Calculated properties

| formula | space group | method | shear modulus [GPa] | elastic modulus [GPa] |
|---|---|---|---|---|
| Pt2Te | P63/mmc | r2SCAN | 48 | 132 |
| tetragonal HfTiN2 | #123 | r2SCAN | 182 | 451 |
| cubic Zr32C31 | #221 | r2SCAN | 169 | 404 |
| trigonal Ge3TeSe2 | #164 | PBEsol | 17 | 43 |
| orthorhombic CsNdZnSe3 | #63 | r2SCAN | 13.4 | 33.9 |
| hexagonal ScCoSi | #189 | PBEsol | 88 | 222 |
| α-trimagnesium diarsenide | - | r2SCAN+rVV10 | 31 | 77 |
| orthorhombic LaRh3Si2 | #74 | r2SCAN | 94 | 239 |
| trigonal Be35RhO36 | #156 | r2SCAN | 151 | 368 |
| cubic MgPt6Cu | #225 | r2SCAN | 78 | 209 |
| orthorhombic ZrTaN3 | #62 | r2SCAN | 127 | 328 |
| cubic Co2FePb | #225 | r2SCAN | 60 | 161 |